Calculated properties

r²SCAN on HSE06 geometries run on diamond cubic Si (Fd-3m), Au on Si's site next to Sn on Si's site, charge +1, spin 1, about C3v symmetry, nucleus: Si with 4 Si at 2.35 to 2.36 Å, 5.94 Å from the atom with the most spin, mean of 6 alike (remark: the ground state is unsure; the isotropic part lacks core polarization) finished: ²⁹Si a_iso = -9.29 MHz, ²⁹Si anisotropic HFCC A_aniso (A∥ = A_iso + 2A_aniso) = -2.24 MHz
PBEsol on HSE06 geometries run on 3C-carborundum (F-43m, cubic), gold replacing silicon (Au_{Si}), 3C polytype, charge 0, spin 3/2, about Td symmetry, nucleus: Si with 4 C at 1.88 to 1.89 Å, 5.34 Å from the atom with the most spin, mean of 12 alike (remark: the isotropic part lacks core polarization) finished: ²⁹Si a_iso = 0.74 MHz, ²⁹Si anisotropic HFCC A_aniso (A∥ = A_iso + 2A_aniso) = -0.10 MHz